First-principles data

## NiFe3 (Cmmm)
PBEsol+DMFT results
largest lasting moment of a d shell in the paramagnet: 1.885 μB
largest instantaneous moment of a d shell: 2.393 μB

## Ni9Ir2Cr (P4/mmm)
PBEsol+DMFT results
largest lasting moment of a d shell in the paramagnet: 3.339 μB
largest instantaneous moment of a d shell: 3.642 μB

## CrPt5 (P4/mmm)
PBEsol+DMFT results
largest lasting moment of a d shell in the paramagnet: 1.144 μB
largest instantaneous moment of a d shell: 2.376 μB
mass enhancement of the quasiparticles: 1.389

## Pt3Co3ReMn2V3 (P-1)
PBEsol+DMFT results
largest lasting moment of a d shell in the paramagnet: 1.834 μB
largest instantaneous moment of a d shell: 2.626 μB
mass enhancement of the quasiparticles: 2.799